DFT results

We ran r2SCAN-L on ZnZrSc₂ [P4/mmm, No. 123] (remark: doubtful: it includes the strain energy of another functional's geometry) and found that its formation energy from the elements is -0.20 eV per atom.
We ran HISS on the (110) surface plane of In₃AuTi₄ [P4/mmm, No. 123] (4.2 Å film) and found that its electron work function is 4.30 eV.
We ran MACE-MPA-0 (machine-learned potential) on NbTbO₄ [C2/c, No. 15] and found that its formation energy from the elements is -3.29 eV per atom.
We ran vdW-DF-C09 on Cl replacing F in CuSrF₄ [I4/mcm, No. 140] (1 in 16) (remark: doubtful: it includes the strain energy of another functional's geometry) and found that its energy of substitution is 1.04 eV.
We ran r2SCAN+SOC on the (112̄0) surface plane of La₂CaP [R3̄m, No. 166] (4.0 Å film) and found that its electron work function is 2.44 eV.
When TaNbCrRu [P4mm] is calculated with WC, the density of electronic states g(E) within roughly 0.2 eV on either side of the Fermi level is 0.438 states/eV per atom and the average band velocity magnitude at EF is 3.610 10⁵ m/s.
When a neutral Ge vacancy (site 1 of 2) in YGe₂TaO₈ [I4̄m2, No. 119] (36-atom cell) is calculated with GW (G₀W₀@r2SCAN) (remark: doubtful), the computed largest spacing between adjacent energy levels near the Fermi level is 2.337 eV.
We ran r2SCAN+D3(BJ) on an ultrathin sheet of CdAt₂ [R3̄m, No. 166] (4 layers) and found that its reciprocal of the direction-averaged inverse hole effective mass is 0.539 m_e.